Computed values

strontium zirconium oxide [Pnma, No. 62], -1.2% uniaxial strain along [100] by CAM-B3LYP => calculated smallest valence-to-conduction band gap at the same k-point 8.559 eV, strain energy Es 1.410 meV per atom, σ_uniaxial (tensile > 0) -2.696 GPa
NbNi8 [I4/mmm, No. 139] by DFT (PBEsol) => net spin moment 0.1 Bohr magnetons per atom